Calculations on Ba₂GaMg₃ in R3̄m with r2SCAN yield a barium 5d density of states at the Fermi energy per eV per barium atom of 1.23, a gallium 4s density of states at the Fermi energy per eV per gallium atom of 0.034 and a gallium 4p density of states at the Fermi energy per eV per gallium atom of 0.67.